| formula | symmetry | theory | result |
|---|---|---|---|
| orthorhombic Sr3Ga11 | No. 71 | r2SCAN meta-GGA | PDOS(EF) of strontium 4d orbitals per eV per atom of Sr 0.32; PDOS(EF) of gallium 4s orbitals per eV per atom of Ga 0.074; PDOS(EF) of gallium 4p orbitals per eV per atom of Ga 0.25 |
| hexagonal ZrTaGaC | No. 187 | r2SCAN meta-GGA | PDOS(EF) of zirconium 4d orbitals per eV per atom of Zr 0.67; PDOS(EF) of tantalum 5d orbitals per eV per atom of Ta 0.41; PDOS(EF) of gallium 4s orbitals per eV per atom of Ga 0.014; PDOS(EF) of gallium 4p orbitals per eV per atom of Ga 0.18; PDOS(EF) of carbon 2p orbitals per eV per atom of C 0.047 |
| monoclinic Hf2Ni2Cu3 | No. 12 | r2SCAN meta-GGA | PDOS(EF) of hafnium 5d orbitals per eV per atom of Hf 0.93; PDOS(EF) of nickel 3d orbitals per eV per atom of Ni 0.43; PDOS(EF) of copper 3d orbitals per eV per atom of Cu 0.15 |
| tetragonal ordered Hf0.5Ti0.5CoIrZn | No. 115 | r2SCAN meta-GGA | PDOS(EF) of hafnium 5d orbitals per eV per atom of Hf 0.26; PDOS(EF) of titanium 3d orbitals per eV per atom of Ti 0.36; PDOS(EF) of cobalt 3d orbitals per eV per atom of Co 0.33; PDOS(EF) of iridium 5d orbitals per eV per atom of Ir 0.21; PDOS(EF) of zinc 3d orbitals per eV per atom of Zn 0.010 |
| tetragonal V5Ru4Rh | No. 123 | r2SCAN meta-GGA | PDOS(EF) of vanadium 3d orbitals per eV per atom of V 1.26; PDOS(EF) of ruthenium 4d orbitals per eV per atom of Ru 0.60; PDOS(EF) of rhodium 4d orbitals per eV per atom of Rh 0.50 |
| ScCo5Zn7 | Imm2 | r2SCAN meta-GGA | PDOS(EF) of scandium 3d orbitals per eV per atom of Sc 0.70; PDOS(EF) of cobalt 3d orbitals per eV per atom of Co 0.45; PDOS(EF) of zinc 3d orbitals per eV per atom of Zn 0.008 |
| tetragonal Nb2CrPt9 | No. 123 | r2SCAN meta-GGA | PDOS(EF) of niobium 4d orbitals per eV per atom of Nb 0.23; PDOS(EF) of chromium 3d orbitals per eV per atom of Cr 0.61; PDOS(EF) of platinum 5d orbitals per eV per atom of Pt 0.22 |
| monoclinic YAu2Sn2 | No. 11 | r2SCAN meta-GGA | PDOS(EF) of yttrium 4d orbitals per eV per atom of Y 0.39; PDOS(EF) of gold 5d orbitals per eV per atom of Au 0.059; PDOS(EF) of tin 5s orbitals per eV per atom of Sn 0.043; PDOS(EF) of tin 5p orbitals per eV per atom of Sn 0.32 |
| monoclinic Cu2VBr6 | No. 15 | r2SCAN+U+rVV10 | PDOS(EF) of copper 3d orbitals per eV per atom of Cu 0.35; PDOS(EF) of vanadium 3d orbitals per eV per atom of V 0.056; PDOS(EF) of bromine 4p orbitals per eV per atom of Br 0.094 |
| hexagonal Ti5Sn3N | No. 193 | r2SCAN meta-GGA | PDOS(EF) of titanium 3d orbitals per eV per atom of Ti 1.11; PDOS(EF) of tin 5s orbitals per eV per atom of Sn 0.007; PDOS(EF) of tin 5p orbitals per eV per atom of Sn 0.11; PDOS(EF) of nitrogen 2p orbitals per eV per atom of N 0.11 |
| orthorhombic FeRuRh4 | No. 47 | r2SCAN meta-GGA | PDOS(EF) of iron 3d orbitals per eV per atom of Fe 0.61; PDOS(EF) of ruthenium 4d orbitals per eV per atom of Ru 1.03; PDOS(EF) of rhodium 4d orbitals per eV per atom of Rh 1.04 |
| Hf2Mn7 | C2 | r2SCAN meta-GGA | PDOS(EF) of hafnium 5d orbitals per eV per atom of Hf 0.89; PDOS(EF) of manganese 3d orbitals per eV per atom of Mn 0.61 |
| tetragonal La5NiAg4 | No. 123 | r2SCAN meta-GGA | PDOS(EF) of lanthanum 5d orbitals per eV per atom of La 1.12; PDOS(EF) of lanthanum 4f orbitals per eV per atom of La 0.12; PDOS(EF) of nickel 3d orbitals per eV per atom of Ni 0.56; PDOS(EF) of silver 4d orbitals per eV per atom of Ag 0.073 |
| rhombohedral Ca2Rh3In | No. 166 | r2SCAN meta-GGA | PDOS(EF) of calcium 3d orbitals per eV per atom of Ca 0.14; PDOS(EF) of rhodium 4d orbitals per eV per atom of Rh 0.70; PDOS(EF) of indium 5s orbitals per eV per atom of In 0.056; PDOS(EF) of indium 5p orbitals per eV per atom of In 0.35 |
| hexagonal AuGaGe | No. 186 | r2SCAN meta-GGA | PDOS(EF) of gold 5d orbitals per eV per atom of Au 0.065; PDOS(EF) of gallium 4s orbitals per eV per atom of Ga 0.11; PDOS(EF) of gallium 4p orbitals per eV per atom of Ga 0.17; PDOS(EF) of germanium 4s orbitals per eV per atom of Ge 0.098; PDOS(EF) of germanium 4p orbitals per eV per atom of Ge 0.21 |
| CaCr3(BO3)4 | R32 | r2SCAN+U | PDOS(EF) of calcium 3d orbitals per eV per atom of Ca 0.022; PDOS(EF) of chromium 3d orbitals per eV per atom of Cr 0.87; PDOS(EF) of boron 2p orbitals per eV per atom of B 0.012; PDOS(EF) of oxygen 2p orbitals per eV per atom of O 0.19 |
| monoclinic FeV2S4 | No. 12 | r2SCAN meta-GGA | PDOS(EF) of iron 3d orbitals per eV per atom of Fe 0.51; PDOS(EF) of vanadium 3d orbitals per eV per atom of V 0.22; PDOS(EF) of sulfur 3p orbitals per eV per atom of S 0.039 |
| rhombohedral Sr3AgPtO6 | No. 167 | r2SCAN meta-GGA | PDOS(EF) of silver 4d orbitals per eV per atom of Ag 0.70; PDOS(EF) of strontium 4d orbitals per eV per atom of Sr 0.034; PDOS(EF) of platinum 5d orbitals per eV per atom of Pt 0.73; PDOS(EF) of oxygen 2p orbitals per eV per atom of O 0.36 |
| tetragonal PdTeI | No. 131 | r2SCAN+rVV10 | PDOS(EF) of palladium 4d orbitals per eV per atom of Pd 0.25; PDOS(EF) of tellurium 5s orbitals per eV per atom of Te 0.013; PDOS(EF) of tellurium 5p orbitals per eV per atom of Te 0.48; PDOS(EF) of iodine 5p orbitals per eV per atom of I 0.15 |
| rhombohedral Ca2LaZn2Ge2 | No. 166 | r2SCAN+rVV10 | PDOS(EF) of calcium 3d orbitals per eV per atom of Ca 0.61; PDOS(EF) of lanthanum 5d orbitals per eV per atom of La 1.07; PDOS(EF) of lanthanum 4f orbitals per eV per atom of La 0.078; PDOS(EF) of zinc 3d orbitals per eV per atom of Zn 0.009; PDOS(EF) of germanium 4s orbitals per eV per atom of Ge 0.006; PDOS(EF) of germanium 4p orbitals per eV per atom of Ge 0.11 |
| hexagonal Sc2WB6 | No. 191 | r2SCAN meta-GGA | PDOS(EF) of scandium 3d orbitals per eV per atom of Sc 0.18; PDOS(EF) of tungsten 5d orbitals per eV per atom of W 0.34; PDOS(EF) of boron 2p orbitals per eV per atom of B 0.038 |
| SrY2Ag3 | P4/mmm | r2SCAN meta-GGA | PDOS(EF) of strontium 4d orbitals per eV per atom of Sr 0.75; PDOS(EF) of yttrium 4d orbitals per eV per atom of Y 1.06; PDOS(EF) of silver 4d orbitals per eV per atom of Ag 0.064 |
| monoclinic ordered Hf2Te2.5S0.5 | No. 12 | r2SCAN+rVV10 | PDOS(EF) of hafnium 5d orbitals per eV per atom of Hf 0.45; PDOS(EF) of tellurium 5s orbitals per eV per atom of Te 0.004; PDOS(EF) of tellurium 5p orbitals per eV per atom of Te 0.16; PDOS(EF) of sulfur 3p orbitals per eV per atom of S 0.023 |
| Ca2AgAl | P4/mmm | r2SCAN meta-GGA | PDOS(EF) of calcium 3d orbitals per eV per atom of Ca 0.48; PDOS(EF) of silver 4d orbitals per eV per atom of Ag 0.054; PDOS(EF) of aluminum 3p orbitals per eV per atom of Al 0.92 |
| monoclinic OsBr2Cl8 | No. 12 | r2SCAN+rVV10 | PDOS(EF) of osmium 5d orbitals per eV per atom of Os 0.64; PDOS(EF) of bromine 4p orbitals per eV per atom of Br 0.27; PDOS(EF) of chlorine 3p orbitals per eV per atom of Cl 0.21 |
| monoclinic Na3Ag2Sn4 | No. 12 | r2SCAN meta-GGA | PDOS(EF) of silver 4d orbitals per eV per atom of Ag 0.032; PDOS(EF) of tin 5s orbitals per eV per atom of Sn 0.033; PDOS(EF) of tin 5p orbitals per eV per atom of Sn 0.30 |
| orthorhombic Ag5ZnAl | No. 63 | r2SCAN meta-GGA | PDOS(EF) of silver 4d orbitals per eV per atom of Ag 0.044; PDOS(EF) of zinc 3d orbitals per eV per atom of Zn 0.004; PDOS(EF) of aluminum 3p orbitals per eV per atom of Al 0.59 |
| tetragonal Mg2VRh5B2 | No. 127 | r2SCAN meta-GGA | PDOS(EF) of vanadium 3d orbitals per eV per atom of V 0.95; PDOS(EF) of rhodium 4d orbitals per eV per atom of Rh 0.25; PDOS(EF) of boron 2p orbitals per eV per atom of B 0.099 |
| hexagonal BaSn2 | No. 194 | r2SCAN meta-GGA | PDOS(EF) of barium 5d orbitals per eV per atom of Ba 0.11; PDOS(EF) of tin 5s orbitals per eV per atom of Sn 0.014; PDOS(EF) of tin 5p orbitals per eV per atom of Sn 0.061 |
| rhombohedral Sc4NiIr2Zn | No. 166 | r2SCAN meta-GGA | PDOS(EF) of scandium 3d orbitals per eV per atom of Sc 0.46; PDOS(EF) of nickel 3d orbitals per eV per atom of Ni 0.71; PDOS(EF) of iridium 5d orbitals per eV per atom of Ir 0.37; PDOS(EF) of zinc 3d orbitals per eV per atom of Zn 0.010 |
| tetragonal CeRu4B4 | No. 142 | r2SCAN meta-GGA | PDOS(EF) of cerium 5d orbitals per eV per atom of Ce 0.066; PDOS(EF) of cerium 4f orbitals per eV per atom of Ce 0.19; PDOS(EF) of ruthenium 4d orbitals per eV per atom of Ru 0.16; PDOS(EF) of boron 2p orbitals per eV per atom of B 0.045 |
| monoclinic WAl4 | No. 8 | r2SCAN meta-GGA | PDOS(EF) of tungsten 5d orbitals per eV per atom of W 0.93; PDOS(EF) of aluminum 3p orbitals per eV per atom of Al 0.13 |